First-principles data

According to MACE-MPA-0 (machine-learned potential), Br12Cs4PbSn3 (space group I4/m, no. 87) has an incompressibility of 17 GPa.